Simulation summary

ScCoRu [Imma] by GGA-PBEsol → maximum magnetic moment on an individual atom 0.61 μ_B, magnetisation μ_0M 0.00 T, absolute DOS spin polarization at E_F 0.00 %, energy advantage of parallel spin alignment over the best alternative arrangement -5 meV per magnetic atom